First-principles data

[r2SCAN meta-GGA] monoclinic Nb₃WMo₂ (space group Cm), (010) surface, t_film = 9.6 Å: surface energy = 3.32 J/m²
[DFT (PBEsol)] Sc₂Bi₂Sb₂Te₉, two-dimensional (2D) nanosheet: ionization potential = 5.11 eV
[HISS] orthorhombic AcBr₂I (space group Cmcm), (001) surface, t_film = 9.5 Å: computed band gap = 4.68 eV
[DFT (PBEsol)] triclinic Pb₈Sn₂S₅Se₅ (space group P1̄), neutral tin-on-lead antisite (Sn_Pb) (site 4 of 4), relative to the pure elements, supercell of 40 atoms: defect formation energy = 0.18 eV
[r2SCAN meta-GGA] hexagonal MnFeAs (space group P6̄2m), substitutional phosphorus impurity at the arsenic site (P_As) (next to 6 Fe and 3 Mn), 1 out of 9: density of states within about 0.4 eV of the Fermi level = 0.390 states/eV per atom, spin polarisation near the Fermi level = 17.10 %, net spin moment of the cell = 42.79 μB, largest spin moment on one atom = 3.496 μB
[HSE06 hybrid DFT] rhombohedral Ti₃Pd₂Al₂ (space group R3̄m), neutral palladium-on-titanium antisite (Pd_Ti) (next to 6 Al, 4 Pd and 4 Ti), calculated in a cell of 28 atoms: density of states within about 0.4 eV of the Fermi level = 0.340 states/eV per atom, spin polarisation near the Fermi level = 15.02 %, net spin moment of the cell = 13.3 μB, largest spin moment on one atom = 1.265 μB
[DFT (PBEsol)] Sc2TiRu3Si3 (space group Amm2), (010) surface, 17.4 Å film: density of states within about 0.2 eV of the Fermi level = 0.537 states/eV per atom
[r2SCAN meta-GGA] Ag3Al (space group C2/c), (001) surface, 9.4 Å film: computed band gap = 0.00 eV
[r2SCAN meta-GGA] tetragonal MgHf₄Zr₅ (space group P4/mmm), neutral hafnium vacancy (V_Hf) (site 2 of 2), calculated in a cell of 40 atoms: density of states within about 0.4 eV of the Fermi level = 1.178 states/eV per atom
[SOGGA] monoclinic Sc₅AsTe₅ (space group C2/m), (100) surface, t_film = 12.0 Å (remark: doubtful: it includes the strain energy of another functional's geometry): surface energy = 1.08 J/m²
[PBEsol+DMFT] orthorhombic CoCuAgAl₂ (space group Cmcm): largest lasting moment of a d shell in the paramagnet = 1.573 μB, largest instantaneous moment of a d shell = 1.828 μB, mass enhancement of the quasiparticles = 6.578
[TM] cubic Cs₃IrH₆ (space group Fm3̄m), (110) surface, t_film = 12.7 Å: ionization potential = 3.01 eV
[r²SCAN+SOC] cubic ZrAu₂Al (space group Fm3̄m), (110) surface, t_film = 9.3 Å: work function = 4.57 eV
[r²SCAN+rVV10] rhombohedral Ag₂TcI₆ (space group R3̄), two-dimensional (2D) nanosheet, 2 monolayers: computed band gap = 0.00 eV
[BEEF-vdW] TiVS3 (space group P21/m), (010) surface, 9.7 Å film: work function = 5.24 eV
[HSE06 hybrid DFT] SrAgZn2In (space group Imm2), (010) surface, 8.7 Å film: density of states within about 0.2 eV of the Fermi level = 0.360 states/eV per atom
[DFT-LDA] orthorhombic AgInBi (space group Immm), (001) surface, t_film = 11.7 Å (remark: doubtful): density of states within about 0.2 eV of the Fermi level = 0.568 states/eV per atom
[r2SCAN meta-GGA] Ni4Bi2Sb2AsP3 (space group P1): mean distance from P to its 3 nearest neighbours = 2.333 Å
[DFT (PBEsol)] Cr2HfVN4 (space group R3m), (11-20) surface, 6.0 Å film: net moment = 0.27 μB per atom
[MACE-MPA-0 (machine-learned potential)] tetragonal silver aluminum oxide (AgAlO₂) (space group I4̄2d), (110) surface, t_film = 10.5 Å: surface energy = 1.18 J/m²
[HSE06 hybrid DFT] rhombohedral CuPtF₆ (space group R3̄), (101̄0) surface, t_film = 5.8 Å: ionization potential = 9.86 eV
[HSE06 hybrid DFT] trigonal RuRh₂Ga₃ (space group P3̄m1), neutral ruthenium vacancy (V_Ru), calculated in a cell of 36 atoms: density of states within about 0.4 eV of the Fermi level = 0.186 states/eV per atom
[r²SCAN+rVV10] rhombohedral MgLa₂MnO₆ (space group R3̄): net moment = 0.30 μB per atom
[r2SCAN meta-GGA] monoclinic ordered Ga₀.₄Al₀.₆N (space group C2/m), substitutional carbon impurity at the nitrogen site (C_N) (site 2 of 3), 1 out of 20: lattice constant a = 9.247 Å, lattice constant b = 4.107 Å, lattice constant c = 6.538 Å, mean distance from the doped site to its 6 nearest neighbours = 2.066 Å, change in volume per atom = 0.778 %